According to vdW-DF-cx, La4RhZn3 (space group Pmm2, No. 25) has a calculated band gap of 0.00 eV.

According to DFT-PBEsol, Mo2Co2Al (space group Immm) has a density of states within about 0.2 eV of the Fermi level of 1.016 states/eV per atom.